{"formula": "bare non-crystalline InGaZnO4", "case": "surface Zn atom (bonded to 3 O, and to N of the adsorbate; 1.5 Å below the adsorbate-free surface's top heavy atom) beside intact adsorbed trisilylamine, adsorption density 0.86 nm⁻²", "xc": "HSE06 ΔSCF on r2SCAN+rVV10 geometries", "remark": "its lab check passed, but had no case like this; one small patch, and a learned potential made the glass; its calibration, in a metal, may not carry over; at best metastable, as a reacted form is lower", "Zn 2p3/2 XPS binding energy referred to the vacuum level of the surface before adsorption and calibrated to a single measured peak [eV]": 1027.56}
{"formula": "hydroxylated wurtzite ZnO(10-10), with 3.0 terminal OH, 3.0 bridging OH and 3.0 H2O per nm²", "case": "surface Zn atom (bonded to 4 O; 2.6 Å below the surface's top heavy atom; one of 8 alike)", "xc": "PBEsol ΔSCF on r2SCAN+rVV10 geometries", "remark": "its calibration, in a metal, may not carry over", "Zn 2p3/2 photoelectron peak position on a vacuum-referenced binding-energy scale calibrated with one experimental line [eV]": 1025.79}